Crystal & Symmetry & Case & Theory & Computed Eg [eV] \\
\hline
Cs₂LiSbI₆ & Fm-3m & (001) biaxial strain, ε∥ = +1.5%, ε⊥ = 0 & HSE06@PBE & 2.23 \\
ordered LiTa₀.₅Nb₀.₅O₃ & R3 & (0001) in-plane biaxial strain of +1.5% & DFT-PBE & 4.07 \\